hexagonal Hf6CoSe2 [P-62m]
functional: HSE06
elastic stiffness coefficient c33: 240.1 GPa
elastic stiffness coefficient c44: 97.51 GPa
ν_VRH: 0.255
polycrystalline longitudinal sound velocity: 4.420 km s⁻¹
speed of sound (shear waves, polycrystal): 2.535 km s⁻¹
ΘD (elastic): 316.3 K